First-principles data

* NaCu4SeS3 [P3m1, No. 156]: DFT-r2SCAN atomic volume 17 A^3/atom
* Ti3MoCo2 [P4/mmm, No. 123]: DFT-PBEsol atomic volume 14 A^3/atom